Computed values

HfZrNiCu [Amm2, #38]
functional: r²SCAN
Hf-5d N(E$_F$) per eV per Hf atom: 0.79
Zr-4d N(E$_F$) per eV per Zr atom: 1.11
Ni-3d N(E$_F$) per eV per Ni atom: 0.37
Cu-3d N(E$_F$) per eV per Cu atom: 0.13

CdNiSnO$_4$ [Imma, #74]
functional: r²SCAN+U
mean atomic volume: 12.6 Å3/atom

Mg$_2$InSn [P4/mmm, #123]
functional: r²SCAN
unscreened intraband plasma energy: 8.86 eV
lowest principal unscreened plasma frequency: 8.14 eV
lowest volume plasmon energy E$_p$: 12.21 eV
−ε$_1$/ε$_2$ at 633 nm: 0.67
solar absorptance of an opaque sample: 19 %
daylight transmittance of a 10 nm film: 15 %

LiAlP$_2$Se$_6$ [C2, #5]
functional: r²SCAN+rVV10
formation energy relative to the convex hull: 0.0 meV/atom
E$_{coh}$: 3.47 eV atom⁻¹
mass per unit volume: 4.10 g cm⁻³

CsNd2CuSe4 [Cmcm]
functional: HSE
remark: 4f levels left out
theoretical bandgap: 1.59 eV

Ti$_2$ZnN [R$\bar{3}$m, #166]
functional: r²SCAN
energy width ΔE of the hyperbolic window: 0.00 eV
mean ε2 over 800–2500 nm (interband only, no Drude term): 27

Ti$_4$Au$_2$Ga$_5$ [P2/m, #10]
functional: r²SCAN
mean atoms-in-molecules (AIM) basin volume for Ti: 11.5 Å^3
mean atoms-in-molecules (AIM) basin volume for Au: 21.0 Å^3
mean atoms-in-molecules (AIM) basin volume for Ga: 18.1 Å^3

V$_2$RhIr [Amm2, #38]
functional: r²SCAN
d$_{NN}$(V–V): 2.35 Å
V–Ir nearest-neighbor distance: 2.63 Å
V–Rh nearest-neighbor distance: 2.63 Å